DFT results

According to r2SCAN+rVV10//rev-vdW-DF2, Si2H6* → SiH3SiH2* + H* on acac-precovered Ir(111) (3.1 acac/nm²) (1.61 nm² cell, acac: acetylacetonate) (remark: not checked against measurements; it may split as it lands; the layer rearranges into a lower form than its reference; the layer rearranges into a higher form than its reference, and a lower one may exist; the layer has a lower arrangement that the search missed; the search may have missed a lower arrangement of the layer) has a reaction energy (each species adsorbed separately) of -1.92 eV.
At the HSE06 on r2SCAN geometries level, an O atom (bonded to 2 Ga and 2 Zn at 1.93 to 2.12 Å) in amorphous Ga-Zn oxide (Ga:Zn = 1:5) (defect-free, quenched sample 2) (remark: such values missed their lab check; a learned potential made the glass) shows a quadrupole coupling C_Q of ¹⁷O of 2.54 MHz.
According to HSE06 on r2SCAN geometries, an O atom (bonded to 1 In, 1 Ga and 1 Zn at 1.80 to 2.06 Å) in amorphous InGaZnO4 cooled from the melt at 3 K/ps (pristine structure from quench run 5) (remark: such values missed their lab check; a learned potential made the glass) has a quadrupole coupling C_Q of ¹⁷O of 4.79 MHz.
At the transition-state theory on HSE06-D3(BJ)//r2SCAN+rVV10 level, the reaction O-H* + Ru(tmm)(CO)3 → O-Ru(CO)3(tmm·H)* (Ru(tmm)(CO)3 = tricarbonyl(trimethylenemethane)ruthenium) at a full inhibitor layer of acetylacetone (enol) (bound by Hacac + OH* → C5H7O2* + H2O; 3.0 per nm²), less one molecule per cell, on m-ZrO2(-111) hydroxylated with 4.5 bridging OH nm⁻² (1.33 nm² periodic slab, gas held at 10 Pa) (remark: not checked against measurements; the product can fall back, so it assumes a further step that takes 1 s; the reference layer relaxed to a lower form; with estimated vibrations) shows a log10 of the net rate per site in s⁻¹, ignoring competing reactions (150 °C) of -17.0, a log10 of the net rate per site in s⁻¹, ignoring competing reactions (250 °C) of -16.3 and a log10 of the net rate per site in s⁻¹, ignoring competing reactions (350 °C) of -15.8.
According to r²SCAN, an O atom (neighbours Ga at 1.81 Å (which has 4 O), In at 1.98 Å (4 O); 2.3 Å from the defect) at an O vacancy (charge +1; the missing O was bonded to 2 In and 1 Ga; nearest metals Ga at 1.9 Å, In at 2.1 Å, In at 2.7 Å, Ga at 3.5 Å and Ga at 3.5 Å) in amorphous In-Ga mixed oxide with a molar In-to-Ga ratio of 1:2 (remark: not checked against measurements; a learned potential made the glass; this form is never the stable one in HSE06) has an isotropic ¹⁷O hyperfine coupling of -26.4 MHz, a principal ¹⁷O hyperfine value (smallest in size) of -18.8 MHz, a principal ¹⁷O hyperfine value (middle in size) of -19.1 MHz and a principal ¹⁷O hyperfine value (largest in size) of -41.3 MHz.
At the HSE06 on r2SCAN geometries level, an In atom (bonded to 5 O; 3.99 Å from the defect) at interstitial H (charge -1; as a hydroxyl; nearest metals Zn at 2.2 Å, In at 2.6 Å, Zn at 2.9 Å, In at 3.1 Å and In at 3.1 Å) in amorphous In-Zn mixed oxide with a molar In-to-Zn ratio of 2:1 (remark: such values missed their lab check, which had only other elements; a learned potential made the glass; the structure isn't a minimum in HSE06; it may ionize in a larger cell; metals trap two of the electrons, and in HSE06 such forms are almost never as stable as charge +1; includes a lasting rearrangement of the glass) shows a quadrupole coupling C_Q of ¹¹⁵In of 196 MHz.
At the r²SCAN level, a Zn-on-Si substitution (Zn(Si)) in β-silicon nitride shows a distance from the Zn atom to its nearest neighbour, N (charge 0) of 1.89 Å, a displacement of the Zn atom from the lattice site (charge 0) of 0.05 Å, a distance from the Zn atom to its nearest neighbour, N (charge -1) of 1.90 Å, a displacement of the Zn atom from the lattice site (charge -1) of 0.07 Å, a distance from the Zn atom to its nearest neighbour, N (charge -2) of 1.92 Å and a displacement of the Zn atom from the lattice site (charge -2) of 0.05 Å.
At the r2SCAN+rVV10 level, interstitial Si inside the layer in free-standing monolayer 2H-MoS2 (remark: the same atoms are lower as another defect; not checked against measurements) shows a formation energy when neutral (from diamond-structure Si) of 4.18 eV.
At the r2SCAN+rVV10//rev-vdW-DF2 level, the dissociation step *Al(CH3)2 → *Al(CH3) + *CH3 on the (10-15) facet of Ru (remark: this method puts whole depositions too far uphill) shows a reaction energy (each species adsorbed separately) of -0.41 eV.
According to r²SCAN, an α-In2Se3-type monolayer of Ga2Se3 (at -4% biaxial strain, relaxed from a polar start, fourfold metal below and sixfold above) (remark: not checked against measurements) has a lattice constant of 3.641 Å, a thickness between its outer atomic planes of 6.42 Å, a height of the middle anion above the metals' mean of 0.345 Å, an out-of-plane 2D polarization (positive upward) of -12.07 pC/m, an electrostatic potential step (vacuum above minus below) of -1.364 V and a mean in-plane 2D stress (positive if tensile) of -6.53 N/m.
According to PBEsol ΔSCF on r2SCAN+rVV10 geometries, an O atom (in C2H4O2; bonded to C, and to Si of the surface) of reacted acetic acid (inserted into a surface Si-Si bond) on Si(100)-(2×1), with one H on each dimer atom (coverage 0.85 per nm²) (remark: other products may be lower) has a core-level O 1s binding energy (from the vacuum level of the adsorbate-free surface, calibrated to one measured line) of 536.48 eV.
According to PBE0-D3(BJ)//ωB97X-D3(BJ), the AlHI + H channel of gas-phase AlH2I dissociation (remark: not checked against measurements) has a bond dissociation energy at 0 K of 3.27 eV.
At the scalar-relativistic r2SCAN level, an isolated neutral Pd–Pb atom pair (lowest electronic state found, interaction energy divided by the bare nuclear Coulomb repulsion) (remark: not checked against measurements; lacks spin-orbit coupling, which matters here) shows a screening function (2 Å apart) of 1.44e-05, a screening function (2.2 Å apart) of -7.81e-05 and a screening function (2.4 Å apart) of -0.000112.
At the scalar-relativistic LDA level, an isolated neutral Ru–Au atom pair (lowest-energy electronic solution found, vs. two non-interacting atoms) (remark: not checked against measurements) shows an interaction energy (1.5 Å apart) of 23.57 eV, an interaction energy (1.6 Å apart) of 13.72 eV, an interaction energy (1.8 Å apart) of 3.264 eV, an interaction energy (2 Å apart) of -1.092 eV, an interaction energy (2.2 Å apart) of -2.803 eV and an interaction energy (2.4 Å apart) of -3.188 eV.
At the scalar-relativistic MP2 level, an isolated pair of neutral Ne and In atoms (lowest electronic state found, relative to the separate atoms) (remark: not checked against measurements) shows an interaction energy (0.5 Å apart) of 974.7 eV, an interaction energy (0.6 Å apart) of 550.9 eV, an interaction energy (0.7 Å apart) of 330.3 eV, an interaction energy (0.8 Å apart) of 208.5 eV, an interaction energy (0.9 Å apart) of 136.0 eV and an interaction energy (1 Å apart) of 88.50 eV.
According to rev-vdW-DF2 on r2SCAN+rVV10 geometries, a single W atom on free-standing 1H-MoS2 monolayer with a double O_S substitution at one S column (remark: the same calculation in r2SCAN+rVV10 missed its lab check) has an energy relative to the free atom (at the transition state for passing through) of -1.59 eV and an energy relative to an adatom on the pristine sheet (at the transition state for passing through) of 0.55 eV.
At the r²SCAN level, Si on Ru's site in a stack of amorphous HfO2 between Ru(0001) electrodes (electrode plane in contact with the oxide, interface 1, first shell of 1 Hf + 9 Ru, defect coverage 10.5×10¹³ cm⁻²) (remark: one site in one model; only its sign was checked against measurements) shows a shift of the electron barrier (positive if the effective work function rises) of -0.07 eV.
According to DD-PBE0, an O vacancy in amorphous In-Ga-Zn oxide (In:Ga:Zn = 1:1:2) (162-atom sample no. 2, Fermi level at the conduction band minimum, against ½O2) (remark: a learned potential made the glass; not checked against measurements) has a formation energy at the most stable site (charge +2) of 3.10 eV and a formation energy at the most stable site (charge 0) of 2.64 eV.
At the r2SCAN+rVV10 level, an 8-layer stack of BN in Ab Bc Ca Ab Bc Ca Ab Bc stacking (stacking written from the bottom layer up, anion sites capitalized) (remark: not checked against measurements) shows a valence band maximum relative to the vacuum above (at K) of -5.228 eV, a share of the valence band maximum on layer 1 from the bottom of 100 %, a share of the valence band maximum on layer 2 from the bottom of 0.00 %, a share of the valence band maximum on layer 3 from the bottom of 0.00 %, a share of the valence band maximum on layer 4 from the bottom of 0.00 % and a share of the valence band maximum on layer 5 from the bottom of 0.00 %.
At the PBE0-D3(BJ)//ωB97X-D3(BJ) level, gaseous Co(C2Me2)(CO)(NO) (name: (2-butyne)(carbonyl)(nitrosyl)cobalt) (remark: not checked against measurements; not a one-electron transition, so may not be a spectrum's first strong band) shows an anion vertical detachment energy of 1.43 eV.
At the ωB97M-V without VV10//ωB97X-D3(BJ) level, gaseous AsH2(NHMe) (name: (methylamino)arsine) shows a dipole moment of 1.03 D.
At the PBE0-D3(BJ)//ωB97X-D3(BJ) level, the reactant complex of the gas-phase abstraction Ru(dmpd)2 + CH3 → Ru(CH3C(CH2)CHC(CH2)CH2)(dmpd) + CH4 (doublet; dmpd: 2,4-dimethylpentadienyl) (remark: not checked against measurements) shows an enthalpy at 298 K relative to the separated reactants of -3.0 kJ/mol.
According to scalar-relativistic CCSD(T), an isolated pair of neutral B and Hf atoms (lowest electronic state found, relative to the separate atoms) (remark: not checked against measurements; lacks spin-orbit coupling, which matters here; less sure, as one determinant describes the pair poorly) has an interaction energy (1.2 Å apart) of 14.48 eV, an interaction energy (1.3 Å apart) of 8.937 eV and an interaction energy (1.6 Å apart) of 0.341 eV.
At the DD-r2SCAN level, a Sn-on-Ti substitution (Sn(Ti)) in anatase (titania) (energetically preferred configuration in each charge state) (remark: the supercell may bias an open shell's anisotropy; not checked against measurements) shows a lowest principal value of the elastic dipole (positive if it expands the crystal) (charge +1, Fermi level at the valence band top) of 8.0 eV, a middle principal value of the elastic dipole (positive if it expands the crystal) (charge +1, Fermi level at the valence band top) of 10.3 eV and a highest principal value of the elastic dipole (positive if it expands the crystal) (charge +1, Fermi level at the valence band top) of 14.2 eV.
At the ωB97M-V//r2SCAN+rVV10 level, HfCl4 adsorbate on a clean GaN(10-10) substrate (coverage 1.01 × 10¹⁴ cm⁻², molecular state) (remark: not checked against measurements) shows an adsorption energy (negative if bound) of -4.16 eV.
According to TASK on r2SCAN+rVV10 geometries, 2H-WS2:V (P63/mmc, [V] = 7.7×10²⁰ cm⁻³, 4.17% of W sites) (layered bulk, neutral dopants in a periodic supercell, undoped r2SCAN+rVV10 lattice parameters, without SOC) (remark: the same calculation in HSE06 missed its lab check) has a calculated change in the band gap (undoped host with as many holes in jellium) of 0.005 eV, an optical effective mass (undoped host with as many holes in jellium) of 0.761 m_e and a unscreened plasma energy (undoped host with as many holes in jellium) of 1.18 eV.
According to ωB97M-V//PBE0-D3(BJ), the gas-phase reaction Si(NMe2)3(OMe) → Si(NMe2)3 + OMe (remark: not checked against measurements) has a bond dissociation enthalpy at 298 K of 509.4 kJ/mol, a Gibbs energy of reaction at 298 K and 1 bar of 453 kJ/mol, a Gibbs energy of reaction at 500 K and 1 bar of 414 kJ/mol and a Gibbs energy of reaction at 700 K and 1 bar of 375 kJ/mol.
According to LC-ωPBE-D3(BJ)/SMD//B3LYP-D4, the breaking of the Si-O bond in a cluster model of SiO2, Si(OH)2F-OSiH3, on reaction with HF in the aqueous phase (3 additional explicit H₂O, etchant at 1 mol L⁻¹, associative reaction path) (remark: this method missed its lab check) has a Gibbs energy of the reactant complex relative to the separated reactants (25 °C) of 17.1 kJ/mol, a Gibbs energy of the first transition state relative to the separated reactants (Si-F forms and 2 H transfers, 25 °C) of 42.9 kJ/mol, a Gibbs energy of the first intermediate relative to the separated reactants (adduct, 25 °C) of 30.8 kJ/mol, a Gibbs energy of the second intermediate relative to the separated reactants (adduct, 25 °C) of 35.5 kJ/mol, a Gibbs energy of the third transition state relative to the separated reactants (Si-O breaks, 25 °C) of 47.3 kJ/mol and a Gibbs energy of the product complex relative to the separated reactants (25 °C) of 19.7 kJ/mol.
According to optB88-vdW//rev-vdW-DF2, the CHCHCC* fragmentation step giving C2H2* + C2* on a RhAl(110) slab with an Al/Rh mixed termination (remark: the same calculation in rev-vdW-DF2 missed its lab check) has an activation barrier from the adsorbed reactant of 1.48 eV.
At the r²SCAN level, an O atom (bonded to 1 In and 3 Zn; 3.62 Å from the defect) at an O vacancy (charge 0; the missing O was bonded to 1 Ga and 3 Zn; nearest metals Zn at 1.5 Å, Zn at 1.6 Å, Zn at 1.9 Å, Ga at 2.6 Å and Zn at 3.1 Å) in a-In–Ga–Zn–O with cation ratio In:Ga:Zn = 1:3:6 (remark: not checked against measurements; a learned potential made the glass; includes a lasting rearrangement of the glass; with the core hole its sign may differ) shows an initial-state O 1s binding-energy shift (relative to its element's mean in the defect-free film) of -0.40 eV and an initial-state O 1s binding-energy shift (relative to the same atom without the defect) of 0.12 eV.
At the HSE06 level, N at an interstitial site (N(i)) in zinc-blende indium(III) antimonide (F-43m, No. 216) shows a distance from the N atom to its nearest neighbour, Sb (charge +1) of 2.06 Å and a distance from the N atom to its nearest neighbour, Sb (charge 0) of 2.01 Å.
At the ωB97M-V//r2SCAN+rVV10 level, the ligand transfer F* + AlCl3 → Cl* + AlFCl2, which hands Cl to a top Al atom (originally bonded to 3 O and 3 F) on fluorinated α-Al2O3 (0001) surface with an F coverage of 15.3 nm⁻² (lateral cell area of 1.37 nm²) (remark: r2SCAN+rVV10 missed its lab check on barriers; a surface atom is also pulled from its site) shows an activation barrier (from the adsorbed state) of 1.51 eV, a transition-state energy (relative to the separated reactants) of 1.07 eV and a reverse barrier (from the adsorbed products) of 0.29 eV.